formula & symmetry & functional & result \\
\hline
CaCu2V2O8 & P21/c & HSE & theoretical minimum direct band gap 3.49 eV \\
Pt3Ag2Au & P-3m1 & r²SCAN & bulk modulus K 191 GPa \\
YRhAl3 & Pnma, #62 & r²SCAN & density of states at the Fermi level 0.43 per eV per atom \\
Y3Sc5 & Pmm2 & r²SCAN & number of electrons outside the atoms per formula unit 0.30 \\